Simulation summary

[ωB97M-V/SMD//B3LYP-D4] second transition state for cleavage of the Si-N bond in the silicon nitride cluster model Si(NH2)2F-NHSiH3 by aqueous NH2O⁻, 3 further explicit waters, etchant at 1 mol/L, associative path; at this point: H transfer: WBI(Si–N_leaving) = 0.74, intrinsic atomic orbital partial charge on the central silicon atom = 1.79 e, q_IAO(leaving N) = -1.18 e
[PBE0-D3(BJ)//ωB97X-D3(BJ)] gaseous Ru(NMe2)2, name: bis(dimethylamido)ruthenium (remark: not checked against measurements; a ground state's spin is unsure): EA (adiabatic) = 0.81 eV, vertical photodetachment energy of the anion = 1.01 eV
[LAK on r²SCAN geometries] InGaZnO4 in the amorphous phase, O atom (bonded to 2 Ga and 1 Zn; 2.80 Å from the defect) at an O vacancy holding one H (charge -1; as H on metal; the missing O was bonded to 1 Ga and 2 Zn; nearest metals Ga at 1.8 Å, Zn at 2.1 Å, In at 2.5 Å, Zn at 3.0 Å and Zn at 3.4 Å) (remark: such values missed their lab check; a learned potential made the glass; metals trap two of the electrons, and in HSE06 such forms are almost never as stable as charge +1; includes a lasting rearrangement of the glass; the sign means little, as η is near 1): C_Q(¹⁷O) = 3.30 MHz
[r²SCAN + T-matrix and Boltzmann transport] AlN, phosphorus at the aluminum position, orientational average, P in an off-center position, net defect charge -2, free-carrier scattering omitted (remark: this method missed its lab check on dopants that give free carriers; the defect's scattering is probably a little low): critical defect density n_c for a 10% loss of lattice thermal conductivity (LTC) at room temperature = 2e+18 per cm³, critical defect density n_c for a 50% loss of lattice thermal conductivity (LTC) at room temperature = 2.9e+19 per cm³